Calculated properties

Crystal, System, Method, Remark, Smallest bonded O–In distance [Å], Maximum bond distance r_max(O–In) [Å], d(O–O) to the adsorbate [Å]
bare bixbyite In2O3(111), "surface O atom (bonded to 2 In, and to O of the adsorbate; 0.2 Å above the adsorbate-free surface's top heavy atom) beside adsorbed atomic O, coverage 0.56 per nm²", r2SCAN+rVV10, a bond of the surface opens, 2.15, 2.17, 1.48